Simulation summary

Si3Ge in the P-4m2 structure with 2.08% substitution of Si by Zn (7.5×10²⁰ cm⁻³), ordered alloy, periodic array of neutral dopants, site beside 2 Si and 2 Ge, at the undoped r2SCAN lattice, site symmetry mm2, no spin-orbit coupling by HSE06 on r2SCAN geometries (remark: not checked against measurements; another form is close in energy, and other methods may prefer it; unreliable, as the coarse k-mesh may polarize the carriers falsely) → VBM spin splitting (minority − majority) 0.077 eV, conduction band edge spin splitting (minority minus majority) 0.005 eV